Computed values

Calculations on Ti-doped polar orthorhombic Hf₀.₅Zr₀.₅O₂ (Pca2₁) with Ti on 6.25% of cation sites ((111) thin film, in-plane biaxial strain +3%, one Hf₁₅Zr₁₅Ti₂O₆₄ quasirandom supercell, homogeneous ferroelectric switching along the polar/spacer layer-exchange path) with HSE06 on r2SCAN+rVV10 geometries (remark: another path to the same state is lower) yield a calculated band gap (at the transition state) of 5.08 eV. With hybrid DFT (HSE06), we obtain for tetragonal (P42/nmc) Hf0.5Zr0.5O2 with Al on 3.12% of the cation sites, Sc on 3.12% of the cation sites and compensating vacancies on 1.56% of the O sites (stress-free, one quasi-random Hf15Zr15AlScO63 cell) (remark: not checked against measurements; the tetragonal cell is distorted, and is tetragonal only on average) a calculated band gap (counting any defect levels) of 5.74 eV. Calculations on the P21/c monoclinic phase of HfO₂ with Sc dopants at 6.25% of cation sites and charge-neutralizing O vacancies at 1.56% of sites (epitaxial constraint: polar phase (111), biaxial strain 0%, orientation of lowest energy for this phase, 1 SQS, Hf₃₀Sc₂O₆₃) with HSE06 on r2SCAN+rVV10 geometries (remark: not checked against measurements; the monoclinic phase is strongly distorted) yield a calculated band gap (counting any defect levels) of 5.37 eV. With rev-vdW-DF2, we obtain for the AbA-CaC-AcA configuration of a MoSe₂-MoSe₂-WSe₂ heterostack (bottom → top) (stacking listed bottom to top, anions in uppercase, layers strained to a common in-plane lattice constant) (remark: not checked against measurements) a calculated band gap of 1.04 eV.